Calculated properties

At the HSE06 level, orthorhombic ordered Mg0.6Zn0.2Cd0.2 (space group #44) (at 0.5 GPa) shows a calculated band gap of 0.00 eV.